When intermetallic Ca5MgGa2 (No. 140) is calculated with DFT (r2SCAN), the spontaneous magnetization is 0.013 T and the spin polarisation at the Fermi level is 4 %.